DFT results

r²SCAN+rVV10 gives Sc3MgPtP5 in R-3m a net moment of 0.00 μB/atom.
r²SCAN+rVV10 predicts that Sn5Te4 in P3m1 has a net moment of 0.00 μB/atom.